Compound  System  Functional  Remark  Smallest bonded O–Mo distance [Å]  Largest bonded O–Mo distance [Å]  O–Hf bond length to the adsorbate [Å]
Mo(110)-(2×1) with 0.5 ML of O in threefold hollow sites  surface O atom (bonded to 3 Mo, and to Hf of the adsorbate; 0.2 Å above the adsorbate-free surface's top heavy atom; one of 2 alike) beside reacted HfCp(NMe2)3 (split into C9H17HfN2 (on Mo and O) and C2H6N (on Mo)), surface concentration Γ = 0.89 nm⁻²  r2SCAN+rVV10  other products may be lower  2.07  2.15  2.19